| Formula | Space group | Case | Theory | Remark | Result |
|---|---|---|---|---|---|
| TaRh3 | - | (111) film, about 11 Å thick, with Co for the outermost Rh | HSE06 | - | DOS near EF (about ±0.2 eV) 0.250 states/eV per atom; electron spin polarization in an energy window around EF -23.09 %; largest local spin magnetic moment μ_spin 1.965 μB |
| La₃Ni₂N₃P₂ | I4/mmm | (100) face, 3.8-Å-thick slab | vdW-DF3-opt2 | - | DOS near EF (about ±0.2 eV) 0.558 states/eV per atom |
| Mo₄Rh₅Zn | P4/mmm | (110) face, 5.8-Å-thick slab | PBEsol | - | DOS near EF (about ±0.2 eV) 1.059 states/eV per atom |
| Zr3TaSe7Te | Cm | sheet, 1 layer | r2SCAN+D3(BJ) | - | DOS near EF (about ±0.2 eV) 0.329 states/eV per atom |
| V3Ag2 | I4/mmm | (110) surface, 6.4 Å film | r2SCAN+SOC | - | DOS near EF (about ±0.2 eV) 0.740 states/eV per atom |
| Y₃Pd₂Zn | P-3m1 | (10-10) face, 4.3-Å-thick slab | HISS | - | DOS near EF (about ±0.2 eV) 0.688 states/eV per atom |
| SrScHfPt2 | - | (100) film, about 9 Å thick, with Ir for the outermost Pt | PBEsol | - | DOS near EF (about ±0.2 eV) 0.813 states/eV per atom |
| LaRu₂GeP | I4mm | - | OFR2 | - | DOS near EF (about ±0.2 eV) 0.444 states/eV per atom |
| YPt₂Cu₂ | I4/mmm | (100) face, 5.6-Å-thick slab | r2SCAN+SOC | doubtful | DOS near EF (about ±0.2 eV) 0.300 states/eV per atom |
| Y₈C₄Bi | C2/m | (110) face, 10.4-Å-thick slab | optB88-vdW | - | DOS near EF (about ±0.2 eV) 0.770 states/eV per atom |
| Ca₂Ga₃Al | Cm | - | HSEsol | - | DOS near EF (about ±0.2 eV) 0.255 states/eV per atom |
| Pd3In2As | Cmc21 | (100) surface, 5.8 Å film | BEEF-vdW | doubtful: the cells may differ in a second way, such as a distortion that only some of them made, so their differences needn't come from the stated change | DOS near EF (about ±0.2 eV) 0.523 states/eV per atom |